Simulation summary

With DFT-LDA, we obtain for 1T-TaSe2 (P-3m1) an electronic density of states near the Fermi level (within about 0.2 eV) of 0.469 states/eV per atom and a mean Fermi velocity ⟨vF⟩ of 5.954 10⁵ m/s. With r²SCAN, we obtain for NbVRuC (P-6m2) an electronic density of states near the Fermi level (within about 0.2 eV) of 0.677 states/eV per atom. Calculations on HfTiWC2 (R3m) with HSE yield an electronic density of states near the Fermi level (within about 0.2 eV) of 0.203 states/eV per atom. With mBEEF, we obtain for SnSi5C2 (Amm2) an electronic density of states near the Fermi level (within about 0.2 eV) of 0.205 states/eV per atom. With DFT-LDA, we obtain for hexagonal close-packed titanium an electronic density of states near the Fermi level (within about 0.2 eV) of 1.131 states/eV per atom and a mean Fermi velocity ⟨vF⟩ of 2.698 10⁵ m/s. Calculations on Ag2Tl (Cm) with WC yield an electronic density of states near the Fermi level (within about 0.2 eV) of 0.390 states/eV per atom. Calculations on WAl (P4/nmm) with GGA-PBEsol yield an electronic density of states near the Fermi level (within about 0.2 eV) of 0.476 states/eV per atom, a mean Fermi velocity ⟨vF⟩ of 4.552 10⁵ m/s, an isotropically averaged Drude plasma energy of 4.499 eV, a basal-plane Drude plasma energy ħω_p of 5.043 eV, a ħω_p,c of 3.140 eV and a mean ρ0 × λ over crystal directions of 13.56 10⁻¹⁶ Ω m². Calculations on Sb3Ga2N4As (R3m) with HSE yield an electronic density of states near the Fermi level (within about 0.2 eV) of 0.217 states/eV per atom. Calculations on MgAgSe2O6 (C2/m) (-1.2% uniaxial strain along [100]) with optB86b-vdW yield an electronic density of states near the Fermi level (within about 0.2 eV) of 0.255 states/eV per atom. Calculations on ReAg8 (I4/mmm) (in the unit cell of RePt8) with DFT-LDA yield an electronic density of states near the Fermi level (within about 0.2 eV) of 0.772 states/eV per atom and a maximum site-projected spin moment of 0.036 μB. With HSE, we obtain for MgY3N (Pm-3m) (-1.5% biaxial strain in the (001) plane) (remark: doubtful: the average over energy may be far from the value at the Fermi level itself, and can even change the other way) an electronic density of states near the Fermi level (within about 0.2 eV) of 0.816 states/eV per atom. With DFT-LDA, we obtain for Hf4CB3 (Pm-3m) an electronic density of states near the Fermi level (within about 0.2 eV) of 0.410 states/eV per atom. With r2SCAN+rVV10, we obtain for KLu2FeS6 (R-3) an electronic density of states near the Fermi level (within about 0.2 eV) of 0.264 states/eV per atom, a near-EF spin polarization of -29.22 % and a maximum site-projected spin moment of 2.789 μB. Calculations on ordered Ta1.5Nb0.5Rh2In (Amm2) (+0.8% (010) biaxial strain) with r²SCAN yield an electronic density of states near the Fermi level (within about 0.2 eV) of 0.690 states/eV per atom, an elastic strain energy of 1.693 meV per atom and a ⟨σ∥⟩ (tension positive) of 2.053 GPa. Calculations on molybdenum triboride (R-3m) with HSE yield an electronic density of states near the Fermi level (within about 0.2 eV) of 0.093 states/eV per atom. Calculations on Hf2TaMo3 (P4mm) with GGA-PBEsol yield an electronic density of states near the Fermi level (within about 0.2 eV) of 0.987 states/eV per atom, a Hill shear modulus of 55.60 GPa, a Young's modulus (Voigt–Reuss–Hill average) of 151.8 GPa, an elastic modulus C11 of 321.8 GPa, an elastic modulus C12 of 118.8 GPa and an elastic modulus C13 of 127.3 GPa. With r²SCAN, we obtain for Ru3Si (Fm-3m) an electronic density of states near the Fermi level (within about 0.2 eV) of 0.891 states/eV per atom, a mean Fermi velocity ⟨vF⟩ of 2.679 10⁵ m/s, a near-EF spin polarization of 30.53 % and a maximum site-projected spin moment of 1.744 μB. With r²SCAN, we obtain for LaYSnSe (R3m) an electronic density of states near the Fermi level (within about 0.2 eV) of 0.303 states/eV per atom, a mean Fermi velocity ⟨vF⟩ of 4.143 10⁵ m/s, an isotropically averaged Drude plasma energy of 2.159 eV, a basal-plane Drude plasma energy ħω_p of 2.294 eV, a ħω_p,c of 1.860 eV and a mean ρ0 × λ over crystal directions of 52.06 10⁻¹⁶ Ω m². Calculations on EuGe2-type barium silicide (-1.6% [11-20] uniaxial strain) with r2SCAN+SOC yield an electronic density of states near the Fermi level (within about 0.2 eV) of 0.281 states/eV per atom, a mean Fermi velocity ⟨vF⟩ of 5.717 10⁵ m/s, an elastic strain energy of 1.979 meV per atom and an applied uniaxial stress (σ > 0 for tension) of -1.589 GPa. Calculations on D022 vanadium trialuminide (I4/mmm) (-0.5% (110) biaxial strain) with WC yield an electronic density of states near the Fermi level (within about 0.2 eV) of 0.247 states/eV per atom and a mean Fermi velocity ⟨vF⟩ of 2.003 10⁵ m/s. With GGA-PBEsol, we obtain for NiCuAg3 (Cm) (external pressure of 4 GPa) an electronic density of states near the Fermi level (within about 0.2 eV) of 0.422 states/eV per atom. With optPBE-vdW, we obtain for LaNi2PC (Cmcm) an electronic density of states near the Fermi level (within about 0.2 eV) of 0.850 states/eV per atom. Calculations on InGa3AsSb3 (P3m1) (on the lattice of InGa3PSb3) with HISS yield an electronic density of states near the Fermi level (within about 0.2 eV) of 0.022 states/eV per atom. With rMS-RPBEl, we obtain for Nb2CSi (Pmm2) an electronic density of states near the Fermi level (within about 0.2 eV) of 0.568 states/eV per atom and a mean Fermi velocity ⟨vF⟩ of 2.647 10⁵ m/s. Calculations on Ta3Ti3Ge2Si (P-62m) (in the unit cell of Zr3Ti3Ge2Si) with DFT-LDA yield an electronic density of states near the Fermi level (within about 0.2 eV) of 0.901 states/eV per atom. With r²SCAN, we obtain for Fe2Co (I4/mmm) (at 4 GPa) an electronic density of states near the Fermi level (within about 0.2 eV) of 0.359 states/eV per atom, a mean Fermi velocity ⟨vF⟩ of 5.924 10⁵ m/s, a near-EF spin polarization of -22.16 % and a maximum site-projected spin moment of 2.915 μB. With GGA-PBEsol, we obtain for Ti3WZn2 (P4/mmm) (in the unit cell of Ti3WAl2) an electronic density of states near the Fermi level (within about 0.2 eV) of 0.809 states/eV per atom, an isotropically averaged Drude plasma energy of 3.445 eV, a basal-plane Drude plasma energy ħω_p of 3.924 eV, a ħω_p,c of 2.191 eV, a mean ρ0 × λ over crystal directions of 13.29 10⁻¹⁶ Ω m² and a product of resistivity and electron mean free path in the ab plane of 10.46 10⁻¹⁶ Ω m². Calculations on Nb4Ni (Fmmm) with GGA-PBEsol yield an electronic density of states near the Fermi level (within about 0.2 eV) of 0.984 states/eV per atom, a Hill shear modulus of 58.05 GPa, a Young's modulus (Voigt–Reuss–Hill average) of 158.0 GPa, a νH of 0.361, a vL (polycrystal) of 5.477 km/s and a speed of sound (shear waves, polycrystal) of 2.554 km/s. Calculations on Ta4NiCo (I422) (+1.5% [001] uniaxial strain) with r²SCAN yield an electronic density of states near the Fermi level (within about 0.2 eV) of 0.900 states/eV per atom. With r²SCAN, we obtain for MgZr3N (Pmmm) (-3.6% (100) biaxial strain) an electronic density of states near the Fermi level (within about 0.2 eV) of 0.484 states/eV per atom, an elastic strain energy of 41.51 meV per atom and a ⟨σ∥⟩ (tension positive) of -10.29 GPa. With optB88-vdW, we obtain for Hf3AgGa2 (P4/mmm) an electronic density of states near the Fermi level (within about 0.2 eV) of 0.740 states/eV per atom. With r2SCAN+rVV10, we obtain for LiCu6Ge (P-6m2) (on the lattice of PdCu6Ge) an electronic density of states near the Fermi level (within about 0.2 eV) of 0.273 states/eV per atom.